We ran GGA-PBE on Gd2NCl2F (#115) and found that its average volume per atom is 18.2 A^3/atom.
When Na4MnOF4 (#129) is calculated with r2SCAN+U, the computed band-gap energy is 2.57 eV.
When Li5Ru4Rh6Si5 (#139) is calculated with r²SCAN, the computed band-gap energy is 0.00 eV.
We ran HSE06 on CsCdAs (#187) and found that its computed smallest valence-to-conduction band separation at the same k-point is 0.59 eV.
We ran GGA-PBE on CoRhAs (Pnma) and found that its total magnetic moment per atom is 0.14 μB/atom.
When K6BiH2I (#225) is calculated with r2SCAN+rVV10, the computed band-gap energy is 1.75 eV.
We ran HSE06 on NH4SiBr3 (#160) and found that its computed smallest valence-to-conduction band separation at the same k-point is 1.54 eV.
We ran r²SCAN on CsMgNpSe2S (#63) and found that its average volume per atom is 31.8 A^3/atom.
We ran r²SCAN on BaAgSn (#194) and found that its average volume per atom is 32.9 A^3/atom.
When KCuCoSe2 (Cccm) is calculated with r2SCAN+rVV10, the formation energy is -0.65 eV/atom.
When Rb3Pd2Sc3Se10 (#12) (spin-restricted) is calculated with r2SCAN+rVV10, the average volume per atom is 28.2 A^3/atom.
We ran r²SCAN on Eu2BrClF2 (#99) (remark: the magnetic order is undecided) and found that its total magnetic moment per atom is 2.33 μB/atom.